HSE06 with spin–orbit coupling run on KInTe2 [I4/mcm] finished: relaxation-time-normalized electrical conductivity of the undoped crystal parallel to the a axis at 900 K = 0.00038 ×10¹⁸ per Ω m s, undoped electrical conductivity over relaxation time along the c axis at 900 K = 0.00060 ×10¹⁸ per Ω m s
HSE06 run on La2ScTiO6 [P2_1/c] finished: high-frequency dielectric constant = 4.64, index of refraction = 2.15, n_max − n_min = 0.020, reflectivity below the band gap = 0.134, electronic polarisability = 17.0 Å³ per formula unit
r2SCAN run on Na2SnO3 [C2/c] finished: largest ωLO among the polar modes = 605 1/cm
r²SCAN+rVV10 and r²SCAN run on SrLaAgTe2Se [Cmcm] finished: wavenumber of the most intense infrared band = 116 1/cm, IR intensity of the most intense mode = 250 km/mol, total intensity of the IR-active modes = 1137 km/mol, largest ωLO among the polar modes = 177 1/cm